First-principles data

At the DFT-LDA level, Cu$_4$Co$_4$Pt$_2$MnNi (I4/mmm, no. 139) (remark: doubtful: it includes the strain energy of another functional's geometry) shows an energy of mixing from Cu2Co2PtNi and Cu2Co2PtMn in the P4/mmm structure of -32.08 meV/atom.